{"compound": "La4Pd3Sn", "space_group": "Pmm2, orthorhombic", "method": "r2SCAN", "plasma frequency [eV]": 2.81, "rms Fermi velocity [×10⁵ m/s]": 3.53, "resistivity times mean free path [×10⁻¹⁶ Ω m²]": 23.4, "lowest plasma frequency [eV]": 1.58, "highest plasma frequency [eV]": 3.55, "resistivity times mean free path along best axis [×10⁻¹⁶ Ω m²]": 15.2}
{"compound": "Ti4NbCo5", "space_group": "P4/mmm, tetragonal", "method": "r2SCAN", "plasma frequency [eV]": 3.80, "rms Fermi velocity [×10⁵ m/s]": 3.46, "resistivity times mean free path [×10⁻¹⁶ Ω m²]": 13.9, "lowest plasma frequency [eV]": 2.84, "highest plasma frequency [eV]": 4.19, "resistivity times mean free path along best axis [×10⁻¹⁶ Ω m²]": 11.6}
{"compound": "Y2Cu4ZnGe3", "space_group": "P-4m2, tetragonal", "method": "r2SCAN", "plasma frequency [eV]": 4.94, "rms Fermi velocity [×10⁵ m/s]": 7.19, "resistivity times mean free path [×10⁻¹⁶ Ω m²]": 15.3, "lowest plasma frequency [eV]": 4.40, "highest plasma frequency [eV]": 5.19, "resistivity times mean free path along best axis [×10⁻¹⁶ Ω m²]": 13.5}
{"compound": "Sr2CoScPO3", "space_group": "P4/nmm, tetragonal", "method": "r2SCAN", "plasma frequency [eV]": 2.48, "rms Fermi velocity [×10⁵ m/s]": 5.79, "resistivity times mean free path [×10⁻¹⁶ Ω m²]": 46.5, "lowest plasma frequency [eV]": 0.05, "highest plasma frequency [eV]": 3.04, "resistivity times mean free path along best axis [×10⁻¹⁶ Ω m²]": 31.0}
{"compound": "Sc4IrBi2", "space_group": "I4/mcm, tetragonal", "method": "r2SCAN", "plasma frequency [eV]": 1.14, "rms Fermi velocity [×10⁵ m/s]": 1.92, "resistivity times mean free path [×10⁻¹⁶ Ω m²]": 80.0, "lowest plasma frequency [eV]": 1.09, "highest plasma frequency [eV]": 1.23, "resistivity times mean free path along best axis [×10⁻¹⁶ Ω m²]": 63.7}
{"compound": "Ti3CSe", "space_group": "Cmcm, orthorhombic", "method": "r2SCAN", "plasma frequency [eV]": 2.47, "rms Fermi velocity [×10⁵ m/s]": 2.80, "resistivity times mean free path [×10⁻¹⁶ Ω m²]": 24.7, "lowest plasma frequency [eV]": 2.01, "highest plasma frequency [eV]": 2.72, "resistivity times mean free path along best axis [×10⁻¹⁶ Ω m²]": 20.4}
{"compound": "CaLa4Co2", "space_group": "P-1, triclinic", "method": "r2SCAN", "plasma frequency [eV]": 1.73, "rms Fermi velocity [×10⁵ m/s]": 2.20, "resistivity times mean free path [×10⁻¹⁶ Ω m²]": 39.5, "lowest plasma frequency [eV]": 1.28, "highest plasma frequency [eV]": 2.03, "resistivity times mean free path along best axis [×10⁻¹⁶ Ω m²]": 31.0}
{"compound": "Ca3Au4Zn4", "space_group": "Immm, orthorhombic", "method": "r2SCAN", "plasma frequency [eV]": 4.37, "rms Fermi velocity [×10⁵ m/s]": 5.96, "resistivity times mean free path [×10⁻¹⁶ Ω m²]": 17.1, "lowest plasma frequency [eV]": 3.85, "highest plasma frequency [eV]": 5.14, "resistivity times mean free path along best axis [×10⁻¹⁶ Ω m²]": 12.7}
{"compound": "BaPt2Sn2", "space_group": "P4/nmm, tetragonal", "method": "r2SCAN", "plasma frequency [eV]": 4.26, "rms Fermi velocity [×10⁵ m/s]": 5.91, "resistivity times mean free path [×10⁻¹⁶ Ω m²]": 16.7, "lowest plasma frequency [eV]": 2.84, "highest plasma frequency [eV]": 4.82, "resistivity times mean free path along best axis [×10⁻¹⁶ Ω m²]": 12.7}
{"compound": "Ba2PdPt3Ga4", "space_group": "P-4m2", "method": "r2SCAN", "plasma frequency [eV]": 4.11, "rms Fermi velocity [×10⁵ m/s]": 5.19, "resistivity times mean free path [×10⁻¹⁶ Ω m²]": 15.7, "lowest plasma frequency [eV]": 2.43, "highest plasma frequency [eV]": 4.73, "resistivity times mean free path along best axis [×10⁻¹⁶ Ω m²]": 11.7}
{"compound": "K3Ag4F12", "space_group": "Im-3, cubic", "method": "r2SCAN", "plasma frequency [eV]": 3.54, "rms Fermi velocity [×10⁵ m/s]": 5.28, "resistivity times mean free path [×10⁻¹⁶ Ω m²]": 21.2}
{"compound": "La2GeSi2", "space_group": "C2/m, monoclinic", "method": "r2SCAN", "plasma frequency [eV]": 2.46, "rms Fermi velocity [×10⁵ m/s]": 3.56, "resistivity times mean free path [×10⁻¹⁶ Ω m²]": 31.2, "lowest plasma frequency [eV]": 2.29, "highest plasma frequency [eV]": 2.75, "resistivity times mean free path along best axis [×10⁻¹⁶ Ω m²]": 24.8}
{"compound": "Y2CoIn", "space_group": "P4/mmm, tetragonal", "method": "r2SCAN", "plasma frequency [eV]": 3.89, "rms Fermi velocity [×10⁵ m/s]": 5.49, "resistivity times mean free path [×10⁻¹⁶ Ω m²]": 19.0, "lowest plasma frequency [eV]": 2.98, "highest plasma frequency [eV]": 4.27, "resistivity times mean free path along best axis [×10⁻¹⁶ Ω m²]": 15.6}
{"compound": "ZnIn4Ga5", "space_group": "C2, monoclinic", "method": "r2SCAN", "plasma frequency [eV]": 6.77, "rms Fermi velocity [×10⁵ m/s]": 9.50, "resistivity times mean free path [×10⁻¹⁶ Ω m²]": 11.0, "lowest plasma frequency [eV]": 6.24, "highest plasma frequency [eV]": 7.45, "resistivity times mean free path along best axis [×10⁻¹⁶ Ω m²]": 9.58}
{"compound": "LaCu6Al6", "space_group": "Immm", "method": "r2SCAN", "plasma frequency [eV]": 5.18, "rms Fermi velocity [×10⁵ m/s]": 7.97, "resistivity times mean free path [×10⁻¹⁶ Ω m²]": 15.2, "lowest plasma frequency [eV]": 4.67, "highest plasma frequency [eV]": 6.00, "resistivity times mean free path along best axis [×10⁻¹⁶ Ω m²]": 11.2}
{"compound": "SrCoZnP", "space_group": "P4/nmm, tetragonal", "method": "r2SCAN+rVV10", "plasma frequency [eV]": 5.02, "rms Fermi velocity [×10⁵ m/s]": 6.84, "resistivity times mean free path [×10⁻¹⁶ Ω m²]": 15.3, "lowest plasma frequency [eV]": 2.31, "highest plasma frequency [eV]": 5.93, "resistivity times mean free path along best axis [×10⁻¹⁶ Ω m²]": 11.4}
{"compound": "Hg2TaF6", "space_group": "Cmmm", "method": "r2SCAN+rVV10", "plasma frequency [eV]": 3.40, "rms Fermi velocity [×10⁵ m/s]": 12.6, "resistivity times mean free path [×10⁻¹⁶ Ω m²]": 53.6, "lowest plasma frequency [eV]": 0.27, "highest plasma frequency [eV]": 5.87, "resistivity times mean free path along best axis [×10⁻¹⁶ Ω m²]": 17.9}
{"compound": "Ta5W3", "space_group": "P4/mmm, tetragonal", "method": "r2SCAN", "plasma frequency [eV]": 6.87, "rms Fermi velocity [×10⁵ m/s]": 6.05, "resistivity times mean free path [×10⁻¹⁶ Ω m²]": 6.72, "lowest plasma frequency [eV]": 5.50, "highest plasma frequency [eV]": 7.46, "resistivity times mean free path along best axis [×10⁻¹⁶ Ω m²]": 5.55}
{"compound": "SrPd4CuSn2", "space_group": "R-3m, rhombohedral", "method": "r2SCAN", "plasma frequency [eV]": 5.50, "rms Fermi velocity [×10⁵ m/s]": 7.01, "resistivity times mean free path [×10⁻¹⁶ Ω m²]": 12.2, "lowest plasma frequency [eV]": 3.59, "highest plasma frequency [eV]": 6.25, "resistivity times mean free path along best axis [×10⁻¹⁶ Ω m²]": 9.61}
{"compound": "In4Sn2Bi5", "space_group": "C2/m", "method": "r2SCAN+rVV10", "plasma frequency [eV]": 4.77, "rms Fermi velocity [×10⁵ m/s]": 7.89, "resistivity times mean free path [×10⁻¹⁶ Ω m²]": 18.3, "lowest plasma frequency [eV]": 4.33, "highest plasma frequency [eV]": 4.99, "resistivity times mean free path along best axis [×10⁻¹⁶ Ω m²]": 16.7}
{"compound": "K2Cr3As3", "space_group": "Amm2, orthorhombic", "method": "r2SCAN", "plasma frequency [eV]": 1.44, "rms Fermi velocity [×10⁵ m/s]": 3.06, "resistivity times mean free path [×10⁻¹⁶ Ω m²]": 75.6, "lowest plasma frequency [eV]": 0.23, "highest plasma frequency [eV]": 2.33, "resistivity times mean free path along best axis [×10⁻¹⁶ Ω m²]": 31.4}
{"compound": "La4CoNi3", "space_group": "Pmm2, orthorhombic", "method": "r2SCAN", "plasma frequency [eV]": 2.88, "rms Fermi velocity [×10⁵ m/s]": 3.16, "resistivity times mean free path [×10⁻¹⁶ Ω m²]": 20.4, "lowest plasma frequency [eV]": 2.07, "highest plasma frequency [eV]": 3.29, "resistivity times mean free path along best axis [×10⁻¹⁶ Ω m²]": 16.4}
{"compound": "Nb12CuSn3", "space_group": "Pmmm, orthorhombic", "method": "r2SCAN", "plasma frequency [eV]": 2.60, "rms Fermi velocity [×10⁵ m/s]": 1.96, "resistivity times mean free path [×10⁻¹⁶ Ω m²]": 15.5, "lowest plasma frequency [eV]": 2.44, "highest plasma frequency [eV]": 2.79, "resistivity times mean free path along best axis [×10⁻¹⁶ Ω m²]": 14.1}
{"compound": "NiPtP", "space_group": "P2_1/m, monoclinic", "method": "r2SCAN", "plasma frequency [eV]": 5.16, "rms Fermi velocity [×10⁵ m/s]": 6.37, "resistivity times mean free path [×10⁻¹⁶ Ω m²]": 12.3, "lowest plasma frequency [eV]": 4.84, "highest plasma frequency [eV]": 5.59, "resistivity times mean free path along best axis [×10⁻¹⁶ Ω m²]": 10.3}